Simulation summary

* [1-10] asymmetric tilt Σ3 (55-1)/(117) GB of Si (diamond structure): PBEsol (remark: from thin grains and few k-points, so it can be tenths of an eV off; may depend on the cell's size) highest occupied state energy referenced to the bulk valence-band maximum 0.08 eV, energy of the lowest empty state relative to the bulk conduction-band edge -0.09 eV
* antipolar Pbca HfO<sub>2</sub> (211) slab in vacuum (5 cation layers), indexing cell 10.0 × 5.2 × 5.0 Å, biaxial strain: +1.5%, adsorbates: none: LDA on r2SCAN+rVV10 geometries (remark: not checked against measurements) surface energy σ (mean of both faces, relative to the equally strained crystal) 1.61 J/m2, excess energy over the strain-free bulk monoclinic polymorph (P21/c) 528.6 meV per cation, total energy of the uncleaved crystal at matching strain relative to that of undeformed monoclinic bulk (space group P21/c) 66.1 meV per cation, magnitude of the vacuum-level offset between the two faces 0.00 eV
* NiAl (110) surface, bare before adsorption, with 13.0 × 10¹⁴ Cl atoms/cm² adsorbed, 0.92 nm² surface cell: r2SCAN+rVV10 (remark: a rebuilt layer, which a real surface needn't reach) broken back-bond count per simulation cell 14
* clean Mo(110) surface, MoCl5 adsorbed on a full inhibitor layer of imidazole (bound by imidazole → C3H3N2* + ½ H2; 5.9 per nm²), 1.54 nm² supercell: transition-state theory on optB88-vdW//r2SCAN+rVV10 (remark: not checked against measurements; each molecule is taken to wait as the bound ion; the adsorbed precursor is ionized, so this holds only at about one per cell; with estimated vibrations) molecular desorption activation energy from the local Arrhenius slope at 400 °C 3.45 eV, log10 of the rate coefficient for molecular desorption in s⁻¹ at 250 °C -16.5, log10 of the rate coefficient for molecular desorption in s⁻¹ at 400 °C -9.0, log10 of the rate coefficient for molecular desorption in s⁻¹ at 550 °C -4.3
* wurtzite GaN, N antisite on the Ga site, N↑ − N↓ equivalent to 1 μB at q = +3 and 0 μB at q = +2: HISS ΔQ in the one-dimensional configuration coordinate diagram (+3/+2) 1.93 amu^½ Å, maximum atomic displacement between charge states +3 and +2 0.15 angstrom
* tetragonal SrTiO<sub>3</sub> [I4/mcm], Cu at the Ti position, charge -1, spin 1, about C1 symmetry, nucleus: O with 1 Ti at 1.93 Å, 1 Cu at 1.97 Å and 4 Sr at 2.68 to 2.75 Å, 1.97 Å from the atom with the most spin, mean of 3 alike: r2SCAN on HSE06 geometries (remark: some of the distortion may be the host's own) C<sub>Q</sub>(¹⁷O) -4.48 MHz, net unpaired spin inside the atomic Voronoi polyhedron 0.150 electrons
* the gas-phase dissociative ionization e⁻ + SiMe(NH2)3 → Si(NH2)3⁺ + CH3 + 2 e⁻: r2SCAN-D4//ωB97X-D3(BJ) (remark: not checked against measurements) 0 K thermochemical threshold energy 9.13 eV
* gaseous InH2, name: indium dihydride: r2SCAN-D4//ωB97X-D3(BJ) (remark: not checked against measurements) VIE 7.75 eV, adiabatic ionization energy (AIE) 6.80 eV, electron affinity (vertical) 0.86 eV, adiabatic electron affinity 1.31 eV, VDE (anion) 1.59 eV
* antiparallel bilayer of MoS2 in AbA CbC stacking, anion positions in capital letters, lowest atomic plane first: rev-vdW-DF2 (remark: not checked against measurements; sensitive to the choice of valence shells) relative energy with respect to AbA BaB stacking 16.56 meV per unit cell, interlayer separation measured between the facing planes of atoms 3.094 angstrom
* bare RuAl(110), C atom (bonded to 3 H and N; one of 3 alike) of intact adsorbed AlH3(NMe3), coverage 1.00 per nm²: r2SCAN on r2SCAN+rVV10 geometries (remark: partly dissociated, with a bond stretched by over 18%) C Bader charge (ground state) 0.26 e, spread of the C 1s initial-state shifts across like atoms (highest minus lowest) 0.07 eV
* 4H-SiC, pair made of a Si antisite on the C site and a H interstitial defect, 4H polytype, charge 0, spin 1/2, on the hexagonal site of C, about Cs symmetry, nucleus: Si with 3 C at 1.87 Å and 1 Si at 2.15 Å, 2.5 Å from the atom with the most spin, mean of 2 alike: DD-PBE0 on HSE06 geometries (remark: this charge is never the stable one; the isotropic part lacks core polarization) isotropic hyperfine constant a(²⁹Si) -28.9 MHz, silicon-29 dipolar hyperfine coupling constant (A∥ − A<sub>iso</sub>)/2 -2.79 MHz
* InGaZnO<sub>4</sub> in the amorphous phase, O atom (bonded to 1 Ga and 3 Zn; to 1 Ga and 2 Zn without the defect; 3.89 Å from the defect) at interstitial H (charge +1; as a hydroxyl; nearest metals Zn at 2.3 Å, Zn at 2.3 Å, Zn at 2.5 Å, In at 2.6 Å and Ga at 2.9 Å): LAK on r2SCAN geometries (remark: such values missed their lab check; a learned potential made the glass) C_Q(¹⁷O) 3.33 MHz